First-principles data

Al2 Mg2 Se3 Te2 in P-3m1, trigonal | a model fitted to full electron-phonon transport (PBEsol, on bands fitted to HSE06's, with spin-orbit coupling) | p-type PF_max (averaged over directions, model fitted to full electron-phonon matrix elements): 1.6 μW/(cm K²)
magnesium metagermanate ilmenite | a model fitted to full electron-phonon transport (PBEsol, on bands fitted to HSE06's) | p-type PF_max (averaged over directions, model fitted to full electron-phonon matrix elements): 12 μW/(cm K²)
Cd1 Mg1 P4 Sn2 in I-4, tetragonal | a model fitted to full electron-phonon transport (PBEsol, on bands fitted to HSE06's, with spin-orbit coupling) | p-type PF_max (averaged over directions, model fitted to full electron-phonon matrix elements): 18 μW/(cm K²)
molybdenite (molybdenum disulfide) in P63/mmc, hexagonal | a model fitted to full electron-phonon transport (PBEsol, on bands fitted to HSE06's) | p-type PF_max (averaged over directions, model fitted to full electron-phonon matrix elements): 28 μW/(cm K²)
MgSnP2 in I-42d, carriers: holes | a model fitted to full electron-phonon transport (PBEsol, on bands fitted to HSE06's, with spin-orbit coupling) | p-type PF_max (averaged over directions, model fitted to full electron-phonon matrix elements): 12 μW/(cm K²)
BaPo in Fm-3m | a model fitted to full electron-phonon transport (PBEsol, on bands fitted to HSE06's, with spin-orbit coupling) | p-type PF_max (averaged over directions, model fitted to full electron-phonon matrix elements): 7.1 μW/(cm K²)
zinc metagermanate ilmenite | a model fitted to full electron-phonon transport (PBEsol, on bands fitted to HSE06's) | p-type PF_max (averaged over directions, model fitted to full electron-phonon matrix elements): 9.9 μW/(cm K²)
uzonite (tetraarsenic pentasulfide) | a model fitted to full electron-phonon transport (PBEsol, on bands fitted to HSE06's) | p-type PF_max (averaged over directions, model fitted to full electron-phonon matrix elements): 3.3 μW/(cm K²)
cadmium silicon phosphide chalcopyrite | a model fitted to full electron-phonon transport (PBEsol, on bands fitted to HSE06's, with spin-orbit coupling) | p-type PF_max (averaged over directions, model fitted to full electron-phonon matrix elements): 11 μW/(cm K²) | maximum n-type power factor (direction-averaged, from a model fitted to full matrix elements): 14 μW/(cm K²)
P2 S6 Sn1 in R3, rhombohedral | a model fitted to full electron-phonon transport (PBEsol, on bands fitted to HSE06's, with spin-orbit coupling) (remark: not converged) | p-type PF_max (averaged over directions, model fitted to full electron-phonon matrix elements): 9.0 μW/(cm K²)
Be3 Te4 Zn1 in P-43m, cubic, carriers: holes | a model fitted to full electron-phonon transport (PBEsol, on bands fitted to HSE06's, with spin-orbit coupling) | p-type PF_max (averaged over directions, model fitted to full electron-phonon matrix elements): 18 μW/(cm K²)
Sb1 Se2 in C2/m, monoclinic | a model fitted to full electron-phonon transport (PBEsol, on bands fitted to HSE06's, with spin-orbit coupling) (remark: not converged) | p-type PF_max (averaged over directions, model fitted to full electron-phonon matrix elements): 11 μW/(cm K²)
Be1 Cd3 S4 in I-42m, tetragonal | a model fitted to full electron-phonon transport (PBEsol, on bands fitted to HSE06's, with spin-orbit coupling) | p-type PF_max (averaged over directions, model fitted to full electron-phonon matrix elements): 8.2 μW/(cm K²)
BeGeP2 in I-42d | a model fitted to full electron-phonon transport (PBEsol, on bands fitted to HSE06's, with spin-orbit coupling) | p-type PF_max (averaged over directions, model fitted to full electron-phonon matrix elements): 39 μW/(cm K²)
RhSbS in P213 | a model fitted to full electron-phonon transport (PBEsol, on bands fitted to HSE06's, with spin-orbit coupling) (remark: not converged) | p-type PF_max (averaged over directions, model fitted to full electron-phonon matrix elements): 49 μW/(cm K²)
Ba1 O1 Te1 Zn1 in P63mc, hexagonal | a model fitted to full electron-phonon transport (PBEsol, on bands fitted to HSE06's, with spin-orbit coupling) | p-type PF_max (averaged over directions, model fitted to full electron-phonon matrix elements): 4.0 μW/(cm K²) | maximum n-type power factor (direction-averaged, from a model fitted to full matrix elements): 3.2 μW/(cm K²)
KMgP in P4/nmm | a model fitted to full electron-phonon transport (PBEsol, on bands fitted to HSE06's, with spin-orbit coupling) | p-type PF_max (averaged over directions, model fitted to full electron-phonon matrix elements): 8.0 μW/(cm K²)
GaAs (gallium arsenide) | a model fitted to full electron-phonon transport (PBEsol, on bands fitted to HSE06's, with spin-orbit coupling) | p-type PF_max (averaged over directions, model fitted to full electron-phonon matrix elements): 25 μW/(cm K²)
SrSc2Se4 in Fd-3m | a model fitted to full electron-phonon transport (PBEsol, on bands fitted to HSE06's, with spin-orbit coupling) | p-type PF_max (averaged over directions, model fitted to full electron-phonon matrix elements): 4.0 μW/(cm K²)
Sb4 Se3 Te3 in P21/m, monoclinic | a model fitted to full electron-phonon transport (PBEsol, on bands fitted to HSE06's, with spin-orbit coupling) | p-type PF_max (averaged over directions, model fitted to full electron-phonon matrix elements): 10 μW/(cm K²)
S2 Sc2 Se1 in Immm, orthorhombic, carriers: holes | a model fitted to full electron-phonon transport (PBEsol, on bands fitted to HSE06's, with spin-orbit coupling) (remark: not converged) | p-type PF_max (averaged over directions, model fitted to full electron-phonon matrix elements): 4.0 μW/(cm K²)
Ag1 In1 Mg2 Te4 in I-42m, tetragonal, carriers: holes | a model fitted to full electron-phonon transport (PBEsol, on bands fitted to HSE06's, with spin-orbit coupling) | p-type PF_max (averaged over directions, model fitted to full electron-phonon matrix elements): 12 μW/(cm K²)
zinc-blende beryllium polonide | a model fitted to full electron-phonon transport (PBEsol, on bands fitted to HSE06's, with spin-orbit coupling) | p-type PF_max (averaged over directions, model fitted to full electron-phonon matrix elements): 26 μW/(cm K²)
As2 Au3 Rb3 in R-3m, rhombohedral | a model fitted to full electron-phonon transport (PBEsol, on bands fitted to HSE06's, with spin-orbit coupling) | p-type PF_max (averaged over directions, model fitted to full electron-phonon matrix elements): 4.7 μW/(cm K²)